Simulation summary

Task: estimate the DFT (r2SCAN) result for Ce2In (P63/mmc, No. 194).
Answer: Fermi-level density of states 0.74 per eV per atom

Task: estimate the DFT (r2SCAN) result for La2Ir4AuAs3 (P-4m2, No. 115).
Answer: Fermi-level density of states 0.30 per eV per atom

Q: What does DFT (r2SCAN) give for AcCrOSe2 (C2/m, No. 12)?
A: The Fermi-level density of states is 0.081 per eV per atom.

Q: What does DFT (r2SCAN) give for Ti3Fe8Si (R3m, No. 160)?
A: The Fermi-level density of states is 0.56 per eV per atom.

Q: What does DFT (r2SCAN) give for La2MgGa4Al3 (P-4m2, No. 115)?
A: The Fermi-level density of states is 0.34 per eV per atom.

Q: What does DFT (r2SCAN) give for Zr2BiP (R3m, No. 160)?
A: The Fermi-level density of states is 0.093 per eV per atom.

Q: What does DFT (r2SCAN) give for AgAu2 (Cmcm, No. 63)?
A: The Fermi-level density of states is 0.25 per eV per atom.

Q: What does DFT (r2SCAN) give for Sc2Pd4CuSn (R-3m, No. 166)?
A: The Fermi-level density of states is 0.42 per eV per atom.

Q: What does DFT (r2SCAN) give for Sc4AuAsTe2 (P2/m, No. 10)?
A: The Fermi-level density of states is 0.65 per eV per atom.

Task: estimate the DFT (r2SCAN) result for La6RhIr2N (R3, No. 146).
Answer: Fermi-level density of states 0.35 per eV per atom

Task: estimate the DFT (r2SCAN) result for BaRuAl4 (Pmma, No. 51).
Answer: Fermi-level density of states 0.54 per eV per atom

Task: estimate the r2SCAN+rVV10 result for Pd2Bi5 (C2/c, No. 15).
Answer: Fermi-level density of states 0.45 per eV per atom